{"formula": "Sn2Ta (0001) surface", "sg": "P6222, hexagonal", "case": "4.9 Å film", "xc": "HSE06", "theoretical electronic band gap [eV]": 0.00}
{"formula": "Nb5Te4", "sg": "I4/m, tetragonal", "case": "Re(Nb) (12-fold site), 1 in 25", "xc": "LDA", "near-Fermi-level density of states (DOS, window half-width ≈ 0.4 eV) [states/eV per atom]": 0.566}
{"formula": "Ru2Cr (100) surface", "sg": "C2/m, monoclinic", "case": "13.9 Å film", "xc": "HSE06", "near-Fermi-level density of states (DOS, window half-width ≈ 0.2 eV) [states/eV per atom]": 0.735}
{"formula": "NiNbO4", "sg": "I41md", "case": "neutral O vacancy (next to 1 Nb and 2 Ni), 36-atom cell", "xc": "LC-ωPBE", "net μ_spin per cell [μB]": 8}
{"formula": "RuTa2", "sg": "P-3m1, trigonal", "xc": "mBEEF", "near-Fermi-level density of states (DOS, window half-width ≈ 0.4 eV) [states/eV per atom]": 0.455}
{"formula": "BaMg5Pt2", "sg": "Immm", "case": "(010) surface, 12.2 Å film", "xc": "HSE06", "remark": "doubtful: it includes the strain energy of another functional's geometry", "γ_surf [J m-2]": 0.72}
{"formula": "K2TlGaF6", "sg": "R-3", "case": "Br substituting for F, 1 in 18", "xc": "PBEsol", "substitution energy [eV]": 2.23}
{"formula": "Pd8Pt4Ba", "sg": "C2/m, monoclinic", "case": "V(Pd)^{0} (10-fold site), 26-atom cell, from the pure elements", "xc": "HSE06", "remark": "doubtful: it includes the strain energy of another functional's geometry", "defect formation energy [eV]": 1.15}
{"formula": "ZnTi2N", "sg": "P63/mmc, hexagonal", "case": "F(N), 1 in 8", "xc": "PET-MAD-S 1.6 (machine-learned potential)", "substitution energy [eV]": 1.44}
{"formula": "ZnPt5Mn2 (100) surface", "sg": "Pbam, orthorhombic", "case": "13.6 Å film", "xc": "SOGGA", "work function φ [eV]": 4.58}
{"formula": "PtNi (001) surface", "sg": "I41/amd, tetragonal", "case": "5.7 Å film", "xc": "PBEsol", "γ_surf [J m-2]": 2.41}
{"formula": "ZnAu7", "sg": "Fm-3m, cubic", "case": "Li(Zn), 1 in 4", "xc": "WC", "remark": "doubtful: it includes the strain energy of another functional's geometry", "substitution energy [eV]": -0.73}
{"formula": "6R-calcium disilicide (11-20) surface", "case": "3.9 Å film", "xc": "PBEsol", "near-Fermi-level density of states (DOS, window half-width ≈ 0.2 eV) [states/eV per atom]": 0.471}
{"formula": "SnAg2CaS4 (100) surface", "sg": "I-42m, tetragonal", "case": "15.3 Å film", "xc": "sX-LDA", "theoretical smallest direct gap [eV]": 1.996}
{"formula": "orthorhombic yttrium monoaluminate", "case": "C(O) (5-fold site), 1 in 24", "xc": "r2SCAN", "net μ_spin per cell [μB]": 2, "maximum atom-resolved spin moment [μB]": 1.055}
{"formula": "Sn4NiPd (101) surface", "sg": "P4/mmm, tetragonal", "case": "14.6 Å film", "xc": "r2SCAN", "γ_surf [J m-2]": 0.60}
{"formula": "SnAuAs", "sg": "P3m1, trigonal", "case": "Al(Sn), 1 in 9", "xc": "HSE06", "remark": "doubtful: it includes the strain energy of another functional's geometry", "substitution energy [eV]": -0.32}
{"formula": "Ti3Ge", "sg": "Pm-3n, cubic", "case": "V(Ti)^{0}, 32-atom cell", "xc": "r2SCAN", "near-Fermi-level density of states (DOS, window half-width ≈ 0.4 eV) [states/eV per atom]": 1.259}
{"formula": "Tl2SeCl2Br4", "sg": "I4/m", "case": "neutral Se vacancy, 36-atom cell", "xc": "PBEsol", "remark": "doubtful: the cell's symmetry or starting geometry may have kept it from a lower structure", "avg. 1NN radial relaxation around the defect (+ outward, − inward) [Å]": 0.082, "maximum displacement of a host atom from its unrelaxed position [Å]": 0.953}
{"formula": "Al7GaLa2", "sg": "P4mm, tetragonal", "case": "Ce(La) (next to 12 Al and 4 Ga), 1 in 8", "xc": "PBEsol", "unit cell dimension a [Å]": 4.258, "cell parameter along the c axis [Å]": 11.24, "average distance from the dopant site to its 16 nearest neighbors [Å]": 3.371, "per-atom volume change ΔV/V_0 [%]": -0.496}
{"formula": "WRu5", "sg": "P-62m", "case": "(10-10) surface, 12.2 Å film", "xc": "r2SCAN+rVV10", "γ_surf [J m-2]": 3.83}
{"formula": "Zn4Sn3MgO8", "sg": "Pm, monoclinic", "case": "N(O) (site 8 of 8), 1 in 16", "xc": "r2SCAN+D3(BJ)", "substitution energy [eV]": 4.02}
{"formula": "BiIrS (100) surface", "sg": "Pca21, orthorhombic", "case": "6.1 Å film", "xc": "HISS+SOC", "electron affinity χ [eV]": 4.08}
{"formula": "Ni2Nb (001) surface", "sg": "I4/mmm, tetragonal", "case": "11.7 Å film", "xc": "r2SCAN+rVV10", "remark": "doubtful: it includes the strain energy of another functional's geometry", "γ_surf [J m-2]": 2.88}